Simulation summary

We ran DFT-r2SCAN on Ba4TiNb3O12 (space group Im-3m) and found that its E_form is -3.20 eV atom⁻¹.

When orthorhombic Co2IrMn (space group No. 47) is calculated with DFT-r2SCAN, the E_form is -0.21 eV atom⁻¹.

When rhombohedral GaMgN3Zn2 (space group No. 160) is calculated with DFT-r2SCAN, the E_form is -0.40 eV atom⁻¹.

When tetragonal AlGeMn2 (space group No. 123) is calculated with DFT-r2SCAN, the E_form is -0.16 eV atom⁻¹.

We ran DFT-r2SCAN on trigonal Mg3Mo (space group No. 164) and found that its E_form is 0.29 eV atom⁻¹.

We ran DFT-r2SCAN on hexagonal CoRh3Ru4 (space group No. 187) and found that its E_form is 0.08 eV atom⁻¹.

When triclinic Mo2NiO7 (space group No. 2) is calculated with r²SCAN+U+rVV10, the E_form is -1.77 eV atom⁻¹.

When hexagonal As2La2Pd (space group No. 194) is calculated with DFT-r2SCAN, the E_form is -1.57 eV atom⁻¹.